DFT results

We ran RPBE on F diffusion along the (11-22)[1-100] symmetric tilt grain boundary in hcp Ru (remark: the same calculation in r2SCAN missed its lab check) and found that its Em(F_i) along [1-100] is 1.32 eV and its Em(F_i) along [11-2-3] is 0.62 eV. We ran r2SCAN ΔSCF on r2SCAN+rVV10 geometries on a surface Ti atom (bonded to H and 10 Ti, and to O and C of the adsorbate; 0.1 Å above the adsorbate-free surface's top heavy atom) beside reacted acetylacetone (enol) (split into C5H7O (on Ti), O (on Ti) and H (on Ti)) on clean (0001) surface of titanium (adsorption density 0.84 nm⁻²) (remark: its lab check passed, but had no case like this; other products may be lower) and found that its Ti 2p3/2 binding energy (referenced to the Fermi level, calibrated to one measured line) is 453.89 eV, its EB(Ti 2p3/2) − EB(substrate Ti 2p3/2) is 0.16 eV, its initial-state component of the Ti 2p3/2 binding energy shift with respect to the substrate line is 0.30 eV and its ΔBE_final(Ti 2p3/2) vs. substrate peak is -0.14 eV. We ran r2SCAN ΔSCF on r2SCAN+rVV10 geometries on a Pt atom (in C8H13Pt; bonded to 7 C, and to Ge of the surface) of reacted Pt(MeCp)Me3 (split into C8H13Pt (on Ge) and CH3 (on Ge)) on p(2×2) asymmetric-dimer reconstruction of clean Ge(100) (adsorption density 0.78 nm⁻²) (remark: not checked against measurements; other products may be lower; less sure for a transition metal in a compound) and found that its core-level Pt 4f7/2 binding-energy shift (relative to Pt bonded to 8 C in gaseous Pt(MeCp)Me3) is -0.93 eV, its initial-state part of the Pt 4f7/2 shift (relative to Pt bonded to 8 C in gaseous Pt(MeCp)Me3) is 1.02 eV and its final-state (screening) part of the Pt 4f7/2 shift (relative to Pt bonded to 8 C in gaseous Pt(MeCp)Me3) is -1.95 eV. When the transfer of one hydrogen atom from SiH₂Cl₂* to the surface, leaving SiHCl₂*, on NiSi(111) (Ni/Si-terminated, 8.6 preadsorbed CO/nm²) (surface cell area 1.16 nm²) is calculated with optB88-vdW//rev-vdW-DF2 (remark: not checked against measurements; the surface itself rearranges; the layer rearranges into a higher form than its reference, and a lower one may exist), the energy of reaction with all species adsorbed separately is -0.08 eV. We ran ωB97X-D3(BJ) on the insertion reaction MoO₂Cl₂ + SiHCl → MoO₂(SiHCl₂)Cl in the gas phase (remark: a species has a lower, rearranged form) and found that its molybdenum–chlorine distance across the broken bond in the product is 3.66 angstrom, its product Mayer bond order for the broken molybdenum–chlorine bond is 0.05, its d(Mo–Si) of the new bond in the product is 2.54 angstrom, its Mo–Si Mayer bond order in the product (new bond) is 0.89, its d(Si–Cl) of the new bond in the product is 2.04 angstrom and its Si–Cl Mayer bond order in the product (new bond) is 1.18. We ran RPBE//rev-vdW-DF2 on the reaction SiH2Cl2* → SiH2Cl* + Cl* on Si-terminated MnP-type RhSi(011) (axes b < a < c) precovered with 4.4 CH2CHCH2 per nm² (surface cell area 1.58 nm²) (remark: the barrier may be too high, as the path starts above the reactants' lowest state; the layer rearranges into a higher form than its reference, and a lower one may exist) and found that its ETS relative to the gas-phase reactant is 3.92 eV. We ran r2SCAN+rVV10 on the reaction Ga-O + H2 → Ga-H + H-O of one molecule with one Ga-O bond in Ga₂O₃ (amorphous) (transition-state structure, one representative bond of initial length 1.92 Å between the attacked Ga (bound to 5 O) and the departing O (bound to 3 Ga, at 113° and 115° to the bond)) (remark: a learned potential made the glass; reducing the cations instead may be far more favourable; a higher saddle may lie on the way) and found that its partial charge of the attacked gallium from Bader analysis is 1.90 e, its net atomic charge of the leaving O from Bader analysis is -1.27 e, its Bader charge of the molecule's attacking hydrogen is -0.32 e and its net atomic charge of the transferred H from Bader analysis is 0.34 e. We ran LAK on r2SCAN geometries on an O atom (bonded to 5 Zn at 1.93 to 2.16 Å) in amorphous In-Zn oxide (In:Zn = 1:2) (defect-free, quenched sample 4) (remark: such values missed their lab check; a learned potential made the glass) and found that its nuclear quadrupole coupling constant C_Q of ¹⁷O is 2.84 MHz. When a Zn atom (bonded to 4 O; 4.00 Å from the defect) at interstitial H (charge +1; as a hydroxyl; nearest metals Zn at 2.5 Å, Zn at 2.5 Å, Zn at 2.6 Å, Ga at 3.1 Å and In at 3.6 Å) in a-In–Ga–Zn–O with cation ratio In:Ga:Zn = 1:3:6 is calculated with HSE06 on r2SCAN geometries (remark: such values missed their lab check; a learned potential made the glass; includes a lasting rearrangement of the glass; the sign means little, as η is near 1), the ⁶⁷Zn NQCC (C_Q) is 8.5 MHz. When manganese diffusion via vacancies in intermetallic RuTi (No. 221) (at a Ru lattice site with a paired Ru vacancy, rich limits bounded by the pure elements or by spontaneously forming vacancies, no competing compounds included) is calculated with optB86b-vdW on r2SCAN geometries (remark: the same calculation in r2SCAN missed its lab check; an upper bound; diffusion in real samples may be far faster), the Ru-rich activation energy for diffusion via equilibrium vacancies is 6.75 eV and the Ti-rich activation energy for diffusion via equilibrium vacancies is 5.22 eV. We ran r2SCAN on Sc,Cl-codoped t-Hf₀.₅Zr₀.₅O₂ (P42/nmc) with 6.25% Sc on the cation sublattice and 3.12% Cl on the anion sublattice (unstressed, disorder represented by a single Hf₁₅Zr₁₅Sc₂O₆₂Cl₂ quasirandom cell) (remark: not checked against measurements; the tetragonal cell is distorted, and is tetragonal only on average) and found that its direction-averaged optical permittivity is 4.84. We ran r2SCAN on HSE06 geometries on C_Al–Si_Al in alpha-Al₂O₃ (No. 167) (charge +1, spin 1/2, about C3 symmetry, nucleus: O with 1 C at 1.39 Å and 3 Al at 1.97 to 2.17 Å, 1.39 Å from the atom with the most spin, mean of 3 alike) and found that its ¹⁷O NQCC is -9.05 MHz and its local spin population from Voronoi analysis is 0.064 electrons. When an O atom (bonded to 3 In and 1 Ga; 3.38 Å from the defect) at an O vacancy holding one H (charge +1; as H on metal; the missing O was bonded to 1 In, 1 Ga and 1 Zn; nearest metals Ga at 1.8 Å, Zn at 1.9 Å, In at 2.3 Å, Ga at 3.2 Å and Ga at 3.5 Å) in a-In–Ga–Zn–O with cation ratio In:Ga:Zn = 3:2:1 is calculated with r2SCAN (remark: such values missed their lab check; a learned potential made the glass), the nuclear quadrupole coupling constant C_Q of ¹⁷O is 2.63 MHz and the EFG tensor asymmetry is 0.64. We ran HSE06 on r2SCAN geometries on N-site P at a c-type TSD in aluminum nitride AlN (No. 186) (b = [0001], line direction [0001], lowest-energy core found, one defect every 10.0 Å along the line) (remark: the same calculation in r2SCAN missed its lab check in Si; the core shifts or is rebuilt, so it depends on the defects' spacing) and found that its dislocation binding energy for a Fermi level 1.8 eV above the valence band maximum, positive if attractive is 6.11 eV and its dislocation binding energy for a Fermi level 3.94 eV above the valence band maximum, positive if attractive is 4.44 eV. We ran r2SCAN molecular dynamics on one impact of a neutral 25 eV Xe atom on Mo(110), with half a layer of O in threefold hollows (2×1) (incident along the normal, aimed at a point 0.1 Å from the highest Mo atom, on a line that passes 1.77 Å from O 1.1 Å above the top and 1.78 Å from O 1.1 Å above the top, slab at 0 K, depths below the host's highest atom, negative above it) (remark: one trajectory, not a mean) and found that its instantaneous projectile kinetic energy (t = 1.3 fs) is 25.03 eV, its instantaneous projectile kinetic energy (t = 11.6 fs) is 24.99 eV, its instantaneous projectile kinetic energy (t = 22.3 fs) is 24.51 eV, its instantaneous projectile kinetic energy (t = 33.3 fs) is 22.49 eV, its instantaneous projectile kinetic energy (t = 45.2 fs) is 14.98 eV and its instantaneous projectile kinetic energy (t = 51 fs) is 8.07 eV. When monoclinic (P21/c) HfO2 with Tb on 6.25% of the cation sites and compensating vacancies on 1.56% of the O sites (stress-free, one quasi-random Hf30Tb2O63 cell) is calculated with r2SCAN+rVV10 (remark: not checked against measurements), the BH is 197 GPa and the shear modulus G (VRH) is 97 GPa. When CHCCHCC adsorbed on the mixed aluminum/cobalt-terminated (110) face of CoAl already covered with 6.6 oxygen atoms per square nanometer (surface cell area 0.91 nm²) is calculated with optB88-vdW//rev-vdW-DF2 (remark: the same calculation in rev-vdW-DF2 missed its lab check on clean surfaces; the layer rearranges into a higher form than its reference, and a lower one may exist), the E_form using CH₄ gas and H₂ gas as references is 7.00 eV and the coverage-induced change in adsorption energy from the clean surface (positive if weaker) is 0.90 eV. We ran PBEsol on r2SCAN geometries on an Hf atom occupying an Ru site in amorphous Ru₈₀P₂₀ (averaged over sites) (remark: not checked against measurements; a learned potential made the glass; other atoms move most in some hops; some hops end in hardly any well; sites were chosen for an easy hop of the host's atom) and found that its energy barrier for hopping into an adjacent Ru vacancy is 0.48 eV. We ran ωB97M-V//ωB97X-D3(BJ) on the gas-phase dissociative ionization e⁻ + SbCl2(OtBu) → SbCl2 + OtBu⁺ (rearranged) + 2 e⁻ (remark: not checked against measurements) and found that its thermochemical threshold Eth(0 K) is 8.92 eV. We ran HSE06 on an O vacancy near the interface of orthorhombic Hf₀.₅Zr₀.₅O₂(100) on amorphous Al₂O₃ (o-Hf₀.₅Zr₀.₅O₂, 5.9 Å from interface 1, 1×Hf + 2×Zr coordination) (remark: one site in one model; this method missed its lab check; includes rebonding) and found that its ΔQ = (Σ mi ΔR_i²)^½ between charge states 0 and -2 is 8.4 amu^½ Å. When the O atom (of those within 4 Å) whose 1s level changes most at interstitial H (charge -1) in Ga-Zn-O in the amorphous phase (Ga:Zn at. ratio 1:1) is calculated with LAK on r2SCAN geometries (remark: such values missed their lab check; a learned potential made the glass; some sites aren't minima in HSE06; some sites include a lasting rearrangement of the glass; most sites probably have a lower form), the ¹⁷O C_Q magnitude (mean of the 8 sites with 1 Ga and 2 Zn neighbors) is 4.03 MHz and the ¹⁷O C_Q magnitude (mean of the 6 sites with 1 Ga and 3 Zn neighbors) is 3.12 MHz. When the etch step F(g) → F (on its neighbour Si), with none of the surface's bonds parted (the first reaction of F• near the Si-Si dimer bond of (*Si)2(*SiI)SiI) on Si(100)-(2×1) slab fully I-capped at the dimers, one I per dimer atom (1.18 nm² surface cell) is calculated with rev-vdW-DF2//r2SCAN+rVV10 (remark: r2SCAN+rVV10 missed its lab check on barriers; a barrierless path may exist; a higher saddle may lie on the way; another bond may react more easily; includes the strain of a crowded layer; its electronic state is in doubt; semilocal DFT tends to lower or remove radicals' barriers; the etchant has already bound at the start; the path was followed in a higher electronic state; the saddle may be that of another motion), the transition-state energy relative to the initial state of the path is 0.29 eV. When beryllium-doped GaSb (F-43m) with a dopant concentration of 5.5×10²⁰ atoms/cm³ (3.12% of the gallium replaced) (neutral dopants in a periodic supercell, lattice constants fixed at the undoped r2SCAN+rVV10 values, without SOC) is calculated with r2SCAN (remark: not checked against measurements), the doped-to-undoped band velocity ratio at the Fermi surface, corrected for supercell band folding is 0.99, the Bloch character of the unfolded band at the Fermi energy is 99 %, the Be contribution to the band at the Fermi level is 0.6 % and the wavefunction weight of the undoped band on the replaced atom at kF is 0.7 %. When interstitial H near the interface of HfO2 on Ge(001) (0.5 Å into the Ge from interface 2, the lower (001) face of Ge against HfO2, bonded to 1 O at charge +1, bonded to 1 O at charge -1) is calculated with r2SCAN (remark: one site in one model; the H stays a proton, with its electrons on the stack's own atoms; its depth differs with its charge; the same calculation in HSE06 missed its lab check), the U_eff (q = 0) is -4.50 eV.